First-principles data

According to PBEsol + Boltzmann transport, alpha-yttrium dicarbide (remark: the same calculation in r2SCAN missed its lab check) has a phonon-limited resistivity at 673 K (along a) of 39.2 μΩ cm, a phonon-limited resistivity at 673 K (along c) of 23.4 μΩ cm and a phonon-limited resistivity at 673 K (averaged over directions) of 32.0 μΩ cm.

At the RPBE + Boltzmann transport level, Al$_{3}$Ni$_{5}$ (space group Cmmm) (with lattice parameters ordered a < b) (remark: the same calculation in r2SCAN missed its lab check) shows a phonon-limited resistivity at 673 K (along a) of 32.2 μΩ cm, a phonon-limited resistivity at 673 K (along b) of 49.0 μΩ cm, a phonon-limited resistivity at 673 K (along c) of 31.1 μΩ cm and a phonon-limited resistivity at 673 K (averaged over directions) of 35.9 μΩ cm.